Calculations on the (100) face of O3V (C2/m, #12) (outermost layer VO2, subsurface O, from the bulk band edges) with HSE yield an electron affinity of 6.27 eV.